First-principles data

crystal	space group	system	functional	remark	most positive stable charge state [e]	lowest stable defect charge state [e]
tetragonal lead titanate	P4mm, no. 99	Mo substituting for Ti (Mo(Ti))	r2SCAN with HSE06 band edges	a further charge may be stable	2	0.00
rutile germanium dioxide	-	Sb substituting for Ge (Sb(Ge))	DD-RSH-CAM	a further charge may be stable; this method missed its lab check	1	0.00